Simulation summary

Q: What does r2SCAN meta-GGA give for CuNbO4 in P21/c?
A: The calculated least direct gap is 0.45 eV.

Task: estimate the r2SCAN meta-GGA result for Zn6Fe10S21 in Cm.
Answer: volume 19.7 Å³ per atom

Task: estimate the r2SCAN+rVV10 result for ZnMn2SiS5 in Pmn21.
Answer: volume 19.4 Å³ per atom

Q: What does r2SCAN meta-GGA give for TiFeCoSi in F-43m?
A: The volume is 11.6 Å³ per atom.